| Crystal | Symmetry | Functional | Result |
|---|---|---|---|
| monoclinic Sc₆CN₂S₃ | C2/m, #12 | r²SCAN | average Sc Bader charge 1.75 e; average C Bader charge -2.24 e; average N Bader charge -1.97 e; average S Bader charge -1.44 e |
| tetragonal CaScTaIr₂ intermetallic | I4̄m2, #119 | r²SCAN | average Ca Bader charge 1.42 e; average Sc Bader charge 1.51 e; average Ta Bader charge 1.07 e; average Ir Bader charge -2.00 e |
| trigonal GeS | P3m1, #156 | r2SCAN+rVV10 | average Ge Bader charge 0.81 e; average S Bader charge -0.81 e |
| tetragonal Pd₂OCl₂ | I4₁/amd, #141 | r²SCAN | average Pd Bader charge 0.84 e; average O Bader charge -0.87 e; average Cl Bader charge -0.40 e |